Computed values

MACE-MPA-0+D3(BJ) (machine-learned potential) predicts that the (10-10) surface of wurtzite CdTe in P63mc (16.2 Å film) has a specific surface energy of 0.30 J/m². MEAM (force field) gives the (100) surface of CoCu4 in C2/m (14.6 Å film) a specific surface energy of 1.44 J/m². In experiments on ZrO2 (tetragonal, P42/nmc), the mean surface energy is 0.9 J/m² (powder, nanostructure, surface enthalpy, nanocrystalline, area from XRD crystallite size, oxide melt solution calorimetry). rigid-ion Morse (force field) gives the ZrO₂(100) surface in P4₂/nmc, tetragonal (7.1 Å film) (remark: doubtful) a specific surface energy of 2.43 J/m². DFT (PBEsol) predicts that the PtRhO₄(010) surface in Cmmm, orthorhombic (12.8 Å film) has a specific surface energy of 1.08 J/m². DFT (PBEsol) predicts that the Cu2Sb-type AlMnGe(001) surface (17.5 Å film) has a specific surface energy of 1.47 J/m². DFT (PBEsol) gives the Si₂N₂O(010) surface in Cmc2₁, orthorhombic (5.5 Å film) (remark: doubtful: it includes the strain energy of another functional's geometry) a specific surface energy of 2.18 J/m². DFT (r2SCAN) gives the (100) surface of ThRu2Ge2 in I4/mmm (6.4 Å film) a specific surface energy of 2.04 J/m². Tersoff (force field) predicts that the (11-20) surface of CSi3 in R3m (6.7 Å film) has a specific surface energy of 1.41 J/m². PET-MAD-S 1.6+D3(BJ) (machine-learned potential) gives the (11-20) surface of SrIn2P2 in P63/mmc (4.1 Å film) a specific surface energy of 0.77 J/m². DFT (PBE) predicts that the arsenopyrite FeAsS(010) surface (11.2 Å film) (remark: doubtful: it includes the strain energy of another functional's geometry) has a specific surface energy of 1.18 J/m². rev-vdW-DF2 gives the (001) surface of FeB-type TiSi in Pnma (5.0 Å film) (remark: doubtful: it includes the strain energy of another functional's geometry) a specific surface energy of 2.63 J/m². DFT (PBE) predicts that the AlGaInAs₃(112̄0) surface in P3m1, trigonal (4.2 Å film) has a specific surface energy of 0.43 J/m². LDA (VWN) predicts that the orthorhombic NiSi(100) surface in Pnma, orthorhombic (10.4 Å film) (remark: doubtful: it includes the strain energy of another functional's geometry) has a specific surface energy of 2.57 J/m². PBE+D3(BJ) predicts that the AlAg(112̄0) surface in P6̄m2, hexagonal (4.5 Å film) (remark: doubtful: it includes the strain energy of another functional's geometry) has a specific surface energy of 1.41 J/m². DFT (PBEsol) gives the (010) surface of RhPbBi in Ima2 (10.1 Å film) a specific surface energy of 0.57 J/m². DFT (PBEsol) predicts that the ordered Ga₀.₈Al₀.₂P(100) surface in I4̄m2, tetragonal (5.8 Å film) has a specific surface energy of 0.96 J/m². PET-OMAD-S (machine-learned potential) predicts that the Al₂SrSi₂(112̄0) surface in P3̄m1, trigonal (8.4 Å film) has a specific surface energy of 0.90 J/m². DFT-LDA predicts that the beta-FeB(001) surface in Pnma, orthorhombic (8.0 Å film) (remark: doubtful: it includes the strain energy of another functional's geometry) has a specific surface energy of 3.51 J/m². DFT-LDA gives the Cu₅Ni(010) surface in C2/m, monoclinic (3.8 Å film) (remark: doubtful: it includes the strain energy of another functional's geometry) a specific surface energy of 2.16 J/m². DFT (r2SCAN) gives the RhLaGe₃(100) surface in I4mm, tetragonal (8.9 Å film) (remark: doubtful: it includes the strain energy of another functional's geometry) a specific surface energy of 1.06 J/m². DFT (PBEsol) predicts that the (110) face of tiemannite (HgSe) (15.5 Å film) (remark: doubtful: it includes the strain energy of another functional's geometry) has a specific surface energy of 0.20 J/m². When GaP (zinc-blende, F-43m) is measured, the surface energy is 1.9 J/m² ((110) face). DFT-LDA gives the (10-10) surface of wurtzite GaP in P63mc (10.1 Å film) (remark: doubtful: it includes the strain energy of another functional's geometry) a specific surface energy of 0.88 J/m². DFT (r2SCAN) gives the (110) surface of zinc-blende AlAs in F-43m (10.1 Å film) a specific surface energy of 0.87 J/m². PET-OMat-S (machine-learned potential) predicts that the ordered In₀.₆Al₀.₄As₀.₄Sb₀.₆(100) surface in Imm2, orthorhombic (8.9 Å film) has a specific surface energy of 0.43 J/m². SevenNet-0+D3(BJ) (machine-learned potential) predicts that the ordered Mg₀.₅Cd₀.₅S(112̄0) surface in R3m, rhombohedral (8.1 Å film) has a specific surface energy of 0.70 J/m². PW91 predicts that the (110) surface of zinc-blende AlP in F-43m (13.6 Å film) (remark: doubtful: it includes the strain energy of another functional's geometry) has a specific surface energy of 0.95 J/m². r2SCAN+rVV10 predicts that the CrMoSi₂(001) surface in P2₁, monoclinic (9.4 Å film) (remark: doubtful: it includes the strain energy of another functional's geometry) has a specific surface energy of 2.57 J/m². PET-OMAD-S (machine-learned potential) gives the rock-salt TiN(001) surface in Fm3̄m, cubic (10.6 Å film) a specific surface energy of 1.38 J/m². DFT (r2SCAN) predicts that the (11-20) surface of CaCuP in P63/mmc (4.0 Å film) has a specific surface energy of 1.15 J/m². DFT (PBEsol) predicts that the (11-20) surface of Cd2PCl in R3m (6.5 Å film) has a specific surface energy of 0.27 J/m². DFT (PBEsol) gives the (110) surface of NiRu in P4/mmm (5.4 Å film) a specific surface energy of 2.94 J/m². PET-OMAD-S (machine-learned potential) predicts that the (010) surface of CuIn2 in C2/m (6.9 Å film) has a specific surface energy of 0.58 J/m².